According to hybrid DFT (HSE06), a copper-on-silicon substitution in 3C-CSi (3C polytype, charge 0, spin 3/2, about Td symmetry, nucleus: Cu with 4 C at 2.01 Å, part of the defect and with the most spin) has a net spin on the atom (in its Voronoi cell) of 0.669 electrons, a net s spin on the atom (in its PAW sphere) of -0.013 electrons, a net p spin on the atom (in its PAW sphere) of 0.102 electrons and a net d spin on the atom (in its PAW sphere) of 0.462 electrons.